{"formula": "Bi3Te2S", "sg": "P-3m1", "case": "Zn substituting for Bi (next to 3 Bi), 5.56% Zn", "xc": "rVV10", "remark": "doubtful: the moment doesn't fit the electron count, so bands are partly filled on this k-mesh", "total magnetization of the cell [Bohr magnetons]": 0.544, "maximum atom-resolved spin moment [Bohr magnetons]": 0.047}
{"formula": "monoclinic aluminum niobate", "case": "hafnium-for-aluminum substitution, 1-in-6 replacement", "xc": "r2SCAN+rVV10", "total magnetization of the cell [Bohr magnetons]": 1, "maximum atom-resolved spin moment [Bohr magnetons]": 0.316}
{"formula": "Ni3Ge", "sg": "P63/mmc, hexagonal", "case": "neutral nickel-on-germanium antisite defect, 24-atom supercell", "xc": "HSEsol", "remark": "doubtful", "total magnetization of the cell [Bohr magnetons]": 9.884}
{"formula": "pyrite-type GeN2", "sg": "Pa-3, cubic", "case": "oxygen-for-nitrogen substitution, 1-in-16 replacement", "xc": "r2SCAN meta-GGA", "total magnetization of the cell [Bohr magnetons]": 0.999}
{"formula": "BaSF", "sg": "C2/m, monoclinic", "case": "cesium-for-barium substitution, 1-in-8 replacement", "xc": "r2SCAN meta-GGA", "total magnetization of the cell [Bohr magnetons]": 1, "maximum atom-resolved spin moment [Bohr magnetons]": 0.111}
{"formula": "ScAu3O6", "sg": "P-1, triclinic", "case": "phosphorus-for-oxygen substitution (site 2 of 3), 5.56% P doping", "xc": "r2SCAN meta-GGA", "total magnetization of the cell [Bohr magnetons]": 1, "maximum atom-resolved spin moment [Bohr magnetons]": 0.353}
{"formula": "Fe3Sn", "sg": "P63/mmc", "case": "Si substituting for Sn, 1 in 6", "xc": "HSE06 hybrid DFT", "remark": "doubtful: the cells may differ in a second way, such as a distortion that only some of them made, so their differences needn't come from the stated change", "total magnetization of the cell [Bohr magnetons]": 53.04, "maximum atom-resolved spin moment [Bohr magnetons]": 3.147}
{"formula": "NbOBrI2", "sg": "C2, monoclinic", "case": "tin-for-niobium substitution, 16.7% Sn doping", "xc": "HSE06+D3(BJ)", "remark": "doubtful", "total magnetization of the cell [Bohr magnetons]": 0.000, "maximum atom-resolved spin moment [Bohr magnetons]": 0.084}
{"formula": "La2Y2Lu2O9", "sg": "P-3m1, trigonal", "case": "zirconium-for-yttrium substitution, 1-in-6 replacement", "xc": "r2SCAN meta-GGA", "total magnetization of the cell [Bohr magnetons]": 1, "maximum atom-resolved spin moment [Bohr magnetons]": 0.063}
{"formula": "Cd2Zn3O5", "sg": "Imm2, orthorhombic", "case": "silver-for-cadmium substitution, 1-in-6 replacement", "xc": "AK13", "total magnetization of the cell [Bohr magnetons]": 1, "maximum atom-resolved spin moment [Bohr magnetons]": 0.284}
{"formula": "La3InO6", "sg": "Cmc21, orthorhombic", "case": "lead-for-indium substitution, 1-in-4 replacement", "xc": "vdW-DF-cx", "total magnetization of the cell [Bohr magnetons]": 1, "maximum atom-resolved spin moment [Bohr magnetons]": 0.265}
{"formula": "Ni5O8", "sg": "R-3m, rhombohedral", "case": "neutral oxygen interstitial, 26-atom supercell", "xc": "DFT (PBEsol)", "remark": "doubtful: a reported test of magnetic order or of stability may not show what is said of it", "total magnetization of the cell [Bohr magnetons]": 3.865}
{"formula": "KNaLaTaO5", "sg": "P4/nmm", "case": "Ti substituting for Ta, 1 in 4", "xc": "vdW-DF", "total magnetization of the cell [Bohr magnetons]": 1, "maximum atom-resolved spin moment [Bohr magnetons]": 0.228}
{"formula": "alpha-cristobalite silica", "case": "neutral silicon vacancy, 24-atom supercell", "xc": "LAK", "total magnetization of the cell [Bohr magnetons]": 4, "maximum atom-resolved spin moment [Bohr magnetons]": 0.842, "median optical transition energy [eV]": 4.234}
{"formula": "CuGaSi2O6", "sg": "R3, rhombohedral", "case": "neutral copper-on-gallium antisite defect, 40-atom supercell", "xc": "PBEsol+D3(BJ)", "total magnetization of the cell [Bohr magnetons]": 2, "maximum atom-resolved spin moment [Bohr magnetons]": 0.380}
{"formula": "strontium orthostannate", "sg": "Cmce, orthorhombic", "case": "rhenium-for-tin substitution, 1-in-4 replacement", "xc": "r2SCAN+rVV10", "total magnetization of the cell [Bohr magnetons]": 3, "maximum atom-resolved spin moment [Bohr magnetons]": 1.658}
{"formula": "GaAl2BAs4", "sg": "R3m", "case": "neutral As-on-Al antisite (site 2 of 2), 32-atom cell", "xc": "HSE06 hybrid DFT", "remark": "doubtful", "total magnetization of the cell [Bohr magnetons]": 0.499, "maximum atom-resolved spin moment [Bohr magnetons]": 0.037}
{"formula": "anhydrite III (calcium sulfate)", "sg": "P6422, hexagonal", "case": "tantalum-for-sulfur substitution, 1-in-6 replacement", "xc": "DFT (PBEsol)", "total magnetization of the cell [Bohr magnetons]": 1, "maximum atom-resolved spin moment [Bohr magnetons]": 0.130}
{"formula": "SrCuO6I", "sg": "P312, trigonal", "case": "neutral hydrogen interstitial defect, 27-atom supercell", "xc": "DFT (PBEsol)", "remark": "doubtful: two programs disagree under PBEsol", "total magnetization of the cell [Bohr magnetons]": 5, "maximum atom-resolved spin moment [Bohr magnetons]": 0.898}
{"formula": "bixbyite indium oxide", "sg": "Ia-3, cubic", "case": "cobalt-for-indium substitution (site 1 of 2), 1-in-16 replacement", "xc": "r2SCAN meta-GGA", "total magnetization of the cell [Bohr magnetons]": 4, "maximum atom-resolved spin moment [Bohr magnetons]": 3.074}
{"formula": "SrGeP2O8", "sg": "C2/m, monoclinic", "case": "tin-for-phosphorus substitution, 1-in-8 replacement", "xc": "r2SCAN+D3(BJ)-ATM", "total magnetization of the cell [Bohr magnetons]": 1, "maximum atom-resolved spin moment [Bohr magnetons]": 0.706}
{"formula": "mullite-type Bi2Al4O9", "case": "germanium-for-bismuth substitution, 1-in-4 replacement", "xc": "HLE16", "total magnetization of the cell [Bohr magnetons]": 0.999, "maximum atom-resolved spin moment [Bohr magnetons]": 0.453}
{"formula": "W3Mo5", "sg": "Im-3m, cubic", "case": "iron-for-molybdenum substitution (next to 8 Mo), 1-in-20 replacement", "xc": "DFT (PBEsol)", "remark": "doubtful", "total magnetization of the cell [Bohr magnetons]": 3.005}
{"formula": "Ca3MgO4", "sg": "Pmmm, orthorhombic", "case": "gold-for-magnesium substitution, 1-in-4 replacement", "xc": "DFT-LDA", "total magnetization of the cell [Bohr magnetons]": 0.998, "maximum atom-resolved spin moment [Bohr magnetons]": 0.420}
{"formula": "strontium stannate", "sg": "Imma, orthorhombic", "case": "phosphorus-for-oxygen substitution (4-fold site), 16.7% P doping", "xc": "mBEEF", "total magnetization of the cell [Bohr magnetons]": 1, "maximum atom-resolved spin moment [Bohr magnetons]": 0.368}
{"formula": "In3AlP4", "sg": "I-42m, tetragonal", "case": "neutral indium vacancy (site 2 of 2), 32-atom supercell", "xc": "TASK", "remark": "doubtful", "total magnetization of the cell [Bohr magnetons]": 0.185, "maximum atom-resolved spin moment [Bohr magnetons]": 0.021}
{"formula": "Sc7CoBr12", "sg": "R-3", "case": "Se substituting for Br (site 1 of 2), 8.33% Se", "xc": "BEEF-vdW", "total magnetization of the cell [Bohr magnetons]": 1.001, "maximum atom-resolved spin moment [Bohr magnetons]": 0.144}
{"formula": "wurtzite zinc selenide", "case": "silicon-for-selenium substitution, 1-in-18 replacement", "xc": "PBEsol+SOC", "remark": "doubtful", "total magnetization of the cell [Bohr magnetons]": 0.257, "maximum atom-resolved spin moment [Bohr magnetons]": 0.045}
{"formula": "ScVO4", "sg": "Cmcm", "case": "Hf substituting for V, 1 in 6", "xc": "r2SCAN+rVV10", "total magnetization of the cell [Bohr magnetons]": 1, "maximum atom-resolved spin moment [Bohr magnetons]": 0.327}
{"formula": "InMnGaF6", "sg": "P312, trigonal", "case": "neutral fluorine interstitial, 27-atom supercell", "xc": "r2SCAN meta-GGA", "total magnetization of the cell [Bohr magnetons]": 14, "maximum atom-resolved spin moment [Bohr magnetons]": 4.240}
{"formula": "Ba3NiO4", "sg": "R-3c, rhombohedral", "case": "selenium-for-nickel substitution, 1-in-4 replacement", "xc": "DFT (PBEsol)", "total magnetization of the cell [Bohr magnetons]": 6, "maximum atom-resolved spin moment [Bohr magnetons]": 1.236}
{"formula": "In2MnZr2S6", "sg": "C2/m", "case": "neutral Cu interstitial, 33-atom cell", "xc": "DFT (PBEsol)", "remark": "not the ground state", "total magnetization of the cell [Bohr magnetons]": 14, "maximum atom-resolved spin moment [Bohr magnetons]": 4.069}